Calculated properties

Compound  Space group  Case  Method  Remark  Substitution energy [eV]
Ge3Si3N8  P-6, no. 174  O-on-N substitution (next to 2 Ge and 1 Si), 1 out of 16  GGA-PBE  -  -0.3
MgSiO3  R3c  F substituting for O, 1 in 24  GGA-PBE  -  2.5
SbSBr  Pnma, no. 62  Cl-on-S substitution, 1 out of 8  PBE+D3(BJ)  -  0.5
Se  P3121, no. 152  substitutional As, 1 out of 27  PBEsol+D3(BJ)  doubtful: it includes the strain energy of another functional's geometry  0.1